First-principles data

Formula  Symmetry  Case  Method  Remark  Result
m-ZrO₂  -  Os atom occupying a Zr lattice site, charge -3, spin 1/2, about C1 symmetry, nucleus: Os with 4 O at 1.97 to 2.09 Å and 1 Zr at 2.64 Å, part of the defect and with the most spin  HSE06  transition-metal guests' couplings missed their lab check; this charge is never the stable one; much of the isotropic part may be the PAW potential's error; the PAW potential made test molecules' isotropic parts too large; the orbital term is left out, and may be large; the isotropic part lacks core polarization; in a test radical the isotropic part was over 25% off the all-electron value  principal ¹⁸⁹Os hyperfine value (smallest in size) -205 MHz; principal ¹⁸⁹Os hyperfine value (middle in size) -223 MHz; principal ¹⁸⁹Os hyperfine value (largest in size) -435 MHz
ZrHfO₄  Pc, No. 7  O vacancy defect paired with an Y atom occupying a Zr lattice site, polar orthorhombic phase, Hf and Zr in alternate (001) planes, charge +2, spin 1/2, on the O site with 1 Hf and 2 Zr at a mean 2.11 Å, about C1 symmetry, nucleus: Hf with 7 O at 2.05 to 2.22 Å, 2.14 Å from the atom with the most spin  PBEsol on HSE06 geometries  -  net spin on the atom (in its Voronoi cell) -0.012 electrons
fluorinated monoclinic HfO₂(1̄11) surface with 18.3 F atoms per nm²  -  one impact of a neutral 50 eV Ne atom, polar angle 0°, aim 0.1 Å from highest Hf, trajectory clearing F at 1.8 Å above the top by 0.54 Å and Hf at the top by 0.10 Å, T_slab = 0 K  r2SCAN molecular dynamics  one trajectory, not a mean  greatest recoil energy of any of the slab's F atoms 28.54 eV
OH⁻-mediated breaking of the Si–H bond of SiH(NH₂)₂–H in water (cluster model for H-rich nitride or polysilazane)  -  3 additional explicit H₂O, etchant at 1 mol L⁻¹, associative reaction path  ωB97M-V/SMD//B3LYP-D4  this method missed its lab check  electronic energy of the reactant complex relative to the separated reactants -27.4 kJ/mol; electronic energy of the first transition state relative to the separated reactants (Si-O forms and H transfer) -16.5 kJ/mol; electronic energy of the first intermediate relative to the separated reactants (adduct) -57.9 kJ/mol; electronic energy of the second transition state relative to the separated reactants (Si-H breaks) -16.1 kJ/mol; electronic energy of the second intermediate relative to the separated reactants (with the bond broken and a new group on the center) -44.0 kJ/mol; electronic energy of the third transition state relative to the separated reactants (H transfer) -34.9 kJ/mol
hydrogen loss from adsorbed CH₃CH (CH₃CH* → CH₂CH* + H*) on the Si/Ti-terminated C54-TiSi₂(131) slab with bulk axes a < b < c  -  -  optB88-vdW//rev-vdW-DF2  not checked against measurements  reaction energy (each species adsorbed separately) 0.23 eV
a-In-Zn-O (cation ratio In:Zn = 1:2)  -  O atom (neighbours Zn at 1.98 Å (which has 4 O), Zn at 1.99 Å (4 O), Zn at 2.00 Å (4 O), In at 2.08 Å (5 O); 2.38 Å from the defect) at an O vacancy (charge +2; the missing O was bonded to 2 In and 2 Zn; nearest metals In at 2.4 Å, Zn at 2.5 Å, Zn at 2.7 Å, In at 2.8 Å and Zn at 2.9 Å)  r2SCAN with half a core hole  such values missed their lab check; a learned potential made the glass; includes a lasting rearrangement of the glass  shift of the onset of the O K-edge absorption (relative to the same atom without the defect) -0.33 eV; shift of the centroid of the O K-edge absorption (relative to the same atom without the defect) 0.01 eV
amorphous InGaZnO_x (In/Ga/Zn molar ratio 2/3/1)  -  In atom (bonded to 6 O; 2.58 Å from the defect) at an O vacancy (charge +2; the missing O was bonded to 1 In and 2 Ga; nearest metals Ga at 2.3 Å, Ga at 2.4 Å, In at 2.6 Å, Zn at 2.8 Å and Ga at 3.1 Å)  r²SCAN  such values missed their lab check, which had only other elements; a learned potential made the glass; includes a lasting rearrangement of the glass  quadrupole coupling C_Q of ¹¹⁵In -287 MHz; field-gradient asymmetry η 0.73
hydroxyl-covered wurtzite-type ZnO(0001) bearing 5.6 bridge-bonded OH groups per square nanometer  -  surface Zn atom (bonded to 4 O; 1.3 Å below the adsorbate-free surface's top heavy atom; Zn-O 1.98 to 2.10 Å) beside the adsorbed product of the step OH* + AcOH → OAc* + H2O, coverage 0.92 × 10¹⁴ cm⁻²  r2SCAN ΔSCF on r2SCAN+rVV10 geometries  the slab has an unscreened polarization field; the slab's own field lowers the top's lines by roughly 0.2 eV against the substrate's; the product may have lower forms  core-level Zn 2p3/2 binding-energy shift (relative to the substrate's own line) 0.75 eV; initial-state part of the Zn 2p3/2 shift (relative to the substrate's own line) 0.53 eV
zinc-blende GaSb  F-43m  interstitial H, charge +1  r²SCAN  rough, as an atom is too loosely held to be harmonic  on-site force constant of H (softest direction) 0.4 eV/Å²; on-site force constant of H (intermediate direction) 0.4 eV/Å²; on-site force constant of H (stiffest direction) 11.7 eV/Å²
m-phase ZrO₂ (P21/c) containing aluminum at 3.12% and vanadium at 3.12% of all cations  -  stress-free, Zr₃₀AlVO₆₄ SQS supercell, one configuration  HSE06 on r2SCAN+rVV10 geometries  not checked against measurements  energy relative to the polar Pca21 phase -61.3 meV per formula unit
amorphous In-Ga-Zn oxide (In:Ga:Zn = 2:1:3)  -  O atom (bonded to 3 In and 1 Zn; 3.17 Å from the defect) at an O vacancy (charge 0; the missing O was bonded to 1 In and 2 Zn; nearest metals Zn at 1.2 Å, In at 1.8 Å, Zn at 2.5 Å, Zn at 3.3 Å and Zn at 3.3 Å)  r²SCAN  not checked against measurements; a learned potential made the glass; with the core hole its sign may differ  initial-state O 1s binding-energy shift (relative to its element's mean in the defect-free film) -0.27 eV; initial-state O 1s binding-energy shift (relative to the same atom without the defect) -0.12 eV
bare (110)-oriented RuAl surface  -  ordered monolayer of the carboxylic acid C3H6O2 (R-COOH → RCOO* + ½ H2, R = ethyl)  r2SCAN+rVV10 on rev-vdW-DF2 geometries  not checked against measurements; r2SCAN+rVV10's magnetism here may be an artefact; a small difference, which magnifies errors  reaction energy per added molecule (on going from 3.19 to 3.99 per nm², negative if favourable) -1.4 eV; reaction energy per added molecule (on going from 3.99 to 5.32 per nm², negative if favourable) -1.7 eV
amorphous InGaZnO4 with 6.9 OH per nm²  -  N atom (in C12H29N3Ta; bonded to 2 C and Ta) of the adsorbed product of the step O-H* + Ta(NtBu)(NEt2)3 → O-Ta(NtBu)(NEt2)2* + HNEt2, coverage 0.86 per nm²  r2SCAN+rVV10  one small patch, and a learned potential made the glass; the surface is metastable, as it has a lower form; the product may have lower forms  bond length N-C 1.46 Å; bond length N-Ta 2.00 Å; height above the adsorbate-free surface's top heavy atom 1.8 Å
α-Al₂O₃  -  Zn atom occupying an Al lattice site paired with a Zn atom occupying an Al lattice site, charge -1, spin 1/2, about C1 symmetry, nucleus: O with 3 Al at 1.83 to 1.96 Å and 1 Zn at 2.14 Å, 2.48 Å from the atom with the most spin  HSE06  HSE06, which gave the structure, may spread the hole too far  principal ¹⁷O hyperfine value (smallest in size) 1.68 MHz; principal ¹⁷O hyperfine value (middle in size) 1.82 MHz; principal ¹⁷O hyperfine value (largest in size) -64.5 MHz; core-polarization part of the isotropic ¹⁷O hyperfine coupling 18.4 MHz
amorphous InGaZnO_x (In/Ga/Zn molar ratio 3/2/1)  -  O atom (bonded to 1 In and 2 Ga; 2.57 Å from the defect) at interstitial H (charge -1; as H on metal; nearest metals Ga at 1.7 Å, Zn at 1.7 Å, Ga at 2.4 Å, In at 2.9 Å and In at 2.9 Å)  r²SCAN  not checked against measurements; a learned potential made the glass; usually not the lowest form at this charge; without the cell's charged background, about 0.2 eV higher per unit of positive charge; with the core hole its sign may differ  initial-state O 1s binding-energy shift (relative to its element's mean in the defect-free film) 0.01 eV; initial-state O 1s binding-energy shift (relative to the same atom without the defect) 0.04 eV
TiN(100) (clean surface)  -  P atom (in Cl2P; bonded to 2 Cl, and to Ti of the surface) of reacted PCl3 (split into Cl2P (on Ti) and Cl (on Ti)), coverage 0.86 × 10¹⁴ cm⁻²  PBEsol ΔSCF on r2SCAN+rVV10 geometries  its lab check passed, but had no case like this; other products may be lower  core-level P 2p3/2 binding energy (from the Fermi level, calibrated to one measured line) 130.26 eV